First-principles data

We ran PBE on NaCa2LaTi4O12 (P-42m) (+1.6% biaxial strain in the (100) plane, other dimensions held) and found that its electron band mass is 0.72 mₑ.

We ran PBE on wurtzite cadmium(II) telluride (No. 186) (+1% biaxial strain in the (0001) plane) and found that its electron band mass is 0.05 mₑ. Measurements on unstrained CdTe (phase not stated) find an electron mass of 0.096 m_e (conduction band minimum at k=0).

We ran PBEsol on CdZn4S5 (cadmium zinc sulfide) (No. 160) and found that its electron band mass is 0.16 mₑ.

When GeSi3 (No. 10) is calculated with PBE (remark: doubtful: the gap is so narrow that the bands may be inverted), the electron band mass is 0.27 mₑ.

We ran r2SCAN on Hf3TiO8 (I-42m) (+2.4% uniaxial strain along [110], other dimensions held) (remark: doubtful) and found that its electron band mass is 2.79 mₑ.

When lead zirconate titanate 50/50 (No. 225) is calculated with PBE (remark: doubtful), the electron band mass is 0.77 mₑ.

When HgZn4S3Se2 (Cm) (+1% biaxial strain in the (0001) plane) is calculated with PBEsol (remark: doubtful: the gap is so narrow that the bands may be inverted), the electron band mass is 0.06 mₑ.

When CaPbTe2 (calcium lead telluride) (No. 123) (+2.4% biaxial strain in the (001) plane) is calculated with LDA, the electron band mass is 0.13 mₑ.

We ran PBEsol on Sc3BN4 (No. 6) (at 3 GPa) and found that its electron band mass is 0.86 mₑ.

We ran PBEsol on La2ScAlO6 (lanthanum scandium aluminum oxide) (No. 148) (-1.6% biaxial strain in the (0001) plane) and found that its electron band mass is 1.33 mₑ.

When SrAl2TiO6 (strontium aluminum titanium oxide) (No. 121) is calculated with PBEsol, the electron band mass is 1.32 mₑ.

When zirconium(IV) bromide (No. 13) is calculated with optB86b-vdW (remark: doubtful: the k-points may have missed a band edge, or a crossing of bands), the electron band mass is 3.15 mₑ.

We ran PBEsol on Cu4In3ScO8 (P2/m) (on the lattice of Cu4In3GaO8) and found that its electron band mass is 0.51 mₑ.

When lithium ditungstate (No. 2) (+1% biaxial strain in the (001) plane) is calculated with PBEsol, the electron band mass is 3.34 mₑ.

When α-bismuth sesquioxide (No. 14) is calculated with AM05 (remark: doubtful), the electron band mass is 0.95 mₑ.

When CdBe3Te4 (cadmium beryllium telluride) (No. 8) is calculated with PBEsol, the electron band mass is 0.43 mₑ.

When ScPb2TaO6 (scandium lead tantalum oxide) (No. 25) is calculated with PBE, the electron band mass is 0.35 mₑ.

We ran PW91 on BaCaTi2O6 (barium calcium titanium oxide) (No. 123) (-2% uniaxial strain along [001]) and found that its electron band mass is 0.55 mₑ.

We ran r2SCAN on rubidium hydroxide (No. 63) (+1.5% shear strain between [010] and [001]) and found that its electron band mass is 0.45 mₑ.

When KScTi2O6 (I-42m) (at 12 GPa) is calculated with PBEsol, the electron band mass is 1.19 mₑ.

We ran optB88-vdW on AlPS4 (I-4) and found that its electron band mass is 0.78 mₑ.

We ran r2SCAN+SOC on HgBe3S2Se2 (No. 25) (-1% biaxial strain in the (010) plane) and found that its electron band mass is 0.30 mₑ.

When Lu2InGaO6 (lutetium indium gallium oxide) (No. 187) is calculated with PBE, the electron band mass is 0.33 mₑ.

We ran PBE on Cs2BaSnI6 (cesium barium tin iodide) (No. 83) and found that its electron band mass is 0.23 mₑ.